Simulation summary

At the AM05 level, LiAg2Si in Fm-3m shows a near-Fermi-level density of states (DOS, window half-width ≈ 0.2 eV) of 0.236 states/eV per atom and a Fermi velocity averaged over the Fermi surface of 11.15 10⁵ m/s. At the DFT-LDA level, NaSeO4 in P-1 shows a me* of 0.93 m₀. According to r²SCAN, KZnHgAlS4 in C2 (remark: doubtful: the cell and its end members may not have kept one structure) has a ΔE_mix vs. I222 KHg2AlS4 and I222 KZn2AlS4 of 6.984 meV/atom. According to PET-OMAD-S (machine-learned potential), Ti2PdN in R3m has a Hill-averaged shear modulus GH of 74.19 GPa, a polycrystalline Young's modulus (Hill) of 196.8 GPa, a c11 of 314.8 GPa, a c12 of 120.8 GPa, a c13 of 122.2 GPa and a c33 of 341.2 GPa. According to GFN1-xTB (tight binding), BeSe (beryllium selenide) in P-3m1 has a V/N of 19.2 Å³/atom. At the r²SCAN+D3(BJ) level, Zr3Se4Te2 in P-3m1 shows a near-Fermi-level density of states (DOS, window half-width ≈ 0.2 eV) of 0.144 states/eV per atom. Measurements on HfO2 (phase not stated) find a band gap of 5.6 eV (approximate, gate dielectric). According to GLLB-SC, anatase hafnium(IV) oxide (ε_[001] = -1%, uniaxial) has a calculated band-gap energy of 7.54 eV. At the r²SCAN level, CsMg2GaSe4 in I-42m shows a static dielectric constant of 8.5.